Simulation summary

r2SCAN meta-GGA gives the point defect Na_Al in zinc-blende AlP (remark: the spin is unsure; this charge state isn't settled) a Na site-projected magnetic moment inside the PAW augmentation sphere, defect charge +1 of 0.00 μB and a Na site-projected magnetic moment inside the PAW augmentation sphere, defect charge 0 of 0.02 μB.